First-principles data

IrRu₅Ti₆ (space group Immm), (001) surface plane, 6.5 Å thick film by r2SCAN meta-GGA → work function 4.60 eV
Cu₂Pd (space group I4/mmm), (001) surface plane, 8.9 Å thick film by vdW-DF-cx → work function 4.19 eV
PdPtZr₆ (space group I4/mmm), (100) surface plane, 11.7 Å thick film by r2SCAN meta-GGA → work function 3.79 eV
W₃Ti (space group Fm-3m), (110) surface plane, 8.9 Å thick film by DFT (PBEsol) → work function 4.79 eV